Simulation summary

Compound; System; Functional; Remark; Result
gaseous GeH2ClSiH2Cl; -; ωB97X-D3(BJ); -; dipole moment 0.87 D
gaseous Pt(N(CH3)2)F5; -; ωB97X-D3(BJ); "spin-contaminated; a species has a lower, rearranged form"; dipole moment 9.55 D
gaseous La(C13H28N3)(C5H5)2 (C13H28N3 has SMILES CC(C)N=C([N-]C(C)C)N(C(C)C)C(C)C); from the crystal with space group P21/c, Z = 4 per primitive cell, hypothetical packing taken from the Y analogue; rev-vdW-DF2; -; "dipole moment 3.27 D; mean distance between bonded lanthanum and nitrogen atoms 2.481 Å; mean distance between bonded lanthanum and carbon atoms 2.835 Å"
gaseous Mo(NH2)2F4; -; ωB97X-D3(BJ); -; dipole moment 5.94 D